corundum (Al$_2$O$_3$), carbon-magnesium pair (C$_{\mathrm{O}}$–Mg$_{\mathrm{Al}}$), Q = -1, S = 1, ~C1 | PBEsol on HSE06 geometries | net unpaired spin on all aluminum atoms combined: 0.14 electrons | net unpaired spin on all carbon atoms combined: 1.40 electrons | net unpaired spin on all magnesium atoms combined: 0.06 electrons | net unpaired spin on all oxygen atoms combined: 0.40 electrons
amorphous phase of In-Ga-Zn-O with 1:3:6 cation stoichiometry, O atom (bonded to 1 In, 1 Ga and 1 Zn; to 1 In, 2 Ga and 1 Zn without the defect; 3.49 Å from the defect) at an O vacancy (charge +2; the missing O was bonded to 2 Ga and 1 Zn; nearest metals Ga at 1.6 Å, Ga at 2.0 Å, Zn at 2.4 Å, Ga at 3.3 Å and Zn at 3.3 Å) | r2SCAN meta-GGA (remark: such values missed their lab check; a learned potential made the glass; includes a lasting rearrangement of the glass) | electric quadrupole coupling constant C_Q of the O-17 nucleus: 5.04 MHz | EFG tensor asymmetry: 0.62
free-standing (101) slab of tetragonal (P42/nmc) HfO$_2$ with 6 cation layers, hkl with respect to a = 3.6 Å, b = 3.6 Å, c = 5.2 Å, bare surfaces, 1 Ti on Hf sites per 45 Å² supercell, dopants in the first cation layer | r2SCAN+rVV10 (remark: not checked against measurements; includes the doped film's leaving its phase) | average change in bond vectors upon doping, cation layer 1 counted from the surface near the dopants: 0.56 angstrom | average change in bond vectors upon doping, cation layer 2 counted from the surface near the dopants: 0.48 angstrom | average change in bond vectors upon doping, cation layer 3 counted from the surface near the dopants: 0.48 angstrom | average change in bond vectors upon doping, cation layer 4 counted from the surface near the dopants: 0.49 angstrom | average change in bond vectors upon doping, cation layer 5 counted from the surface near the dopants: 0.50 angstrom | average change in bond vectors upon doping, cation layer 6 counted from the surface near the dopants: 0.48 angstrom
amorphous In2O3, In atom (bonded to 5 O; to 6 O without the defect; 2.62 Å from the defect) at an O vacancy holding two H (charge +2; as one H on metal and a hydroxyl; the missing O was bonded to 4 In; nearest metals In at 2.0 Å, In at 2.3 Å, In at 2.4 Å, In at 2.9 Å and In at 4.0 Å) | LAK on r2SCAN geometries (remark: such values missed their lab check, which had only other elements; a learned potential made the glass) | C_Q(¹¹⁵In): 302 MHz